DFT results

Formula, Space group, Method, Result, experiment
Gd2W4O15, "P2_1/c, no. 14", r2SCAN+rVV10, density ρ 6.40 g/cc; energy above the lowest-energy combination of other phases 47 meV atom⁻¹; energy of cohesion 6.76 eV per atom, -
rhodium monotelluride, "P2_1/c, no. 14", r2SCAN+rVV10, density ρ 9.51 g/cc; energy above the lowest-energy combination of other phases -24 meV atom⁻¹; energy of cohesion 4.57 eV per atom; Fermi-level density of states 0.45 per eV per atom, -
B2 FeCo, -, OFR2, density ρ 8.56 g/cc; Fermi-level density of states 0.63 per eV per atom, density 8.2 g/cm³ (wairauite)
HfSnO3, "P2_1/c, no. 14", r2SCAN meta-GGA, density ρ 8.13 g/cc; energy above the lowest-energy combination of other phases 41 meV atom⁻¹; energy of cohesion 6.43 eV per atom, -
Ba2La7As3S6, "I4/mmm, no. 139", r2SCAN meta-GGA, density ρ 5.39 g/cc; energy of cohesion 5.44 eV per atom; Fermi-level density of states 0.346 per eV per atom, -
TlCu3O2, "P-3m1, no. 164", r2SCAN+rVV10, density ρ 7.79 g/cc; energy of cohesion 3.91 eV per atom, -
chalcopyrite zinc germanium dinitride, -, r2SCAN meta-GGA, density ρ 6.09 g/cc; energy above the lowest-energy combination of other phases 6 meV atom⁻¹; energy of cohesion 4.06 eV per atom, -
LuCuSe2, Pnma, r2SCAN meta-GGA, density ρ 7.32 g/cc; energy above the lowest-energy combination of other phases 17 meV atom⁻¹; energy of cohesion 4.67 eV per atom, "LuCuSe2 (trigonal, P-3): density 7.35 g/cm³ (X-ray)"
AlTa4S8, P63/mmc, r2SCAN meta-GGA, density ρ 7.20 g/cc; energy above the lowest-energy combination of other phases -18 meV atom⁻¹; energy of cohesion 5.81 eV per atom; Fermi-level density of states 0.25 per eV per atom, -
La8Ni3CoO16, "C2/m, no. 12", r2SCAN+U, density ρ 6.92 g/cc; energy above the lowest-energy combination of other phases 10 meV atom⁻¹, -
MgZn2Cl6, "Pmmn, no. 59", r2SCAN+rVV10, density ρ 2.79 g/cc; energy above the lowest-energy combination of other phases 45 meV atom⁻¹; energy of cohesion 3.10 eV per atom, -
Pd4Si, Cmmm, r2SCAN meta-GGA, density ρ 9.95 g/cc; energy above the lowest-energy combination of other phases 20 meV atom⁻¹; energy of cohesion 4.69 eV per atom; Fermi-level density of states 0.37 per eV per atom, "Pd4Si (triclinic, P-1): density 10.67 g/cm³ (calculated from X-ray cell)"